First-principles data

In experiments on InSb (F-43m), the formation enthalpy is -30.5 kJ/mol, or -0.158 eV/atom (zincblende, 300 K). zinc-blende indium monoantimonide was studied in r2SCAN, where its ΔHf equals -0.25 eV/atom.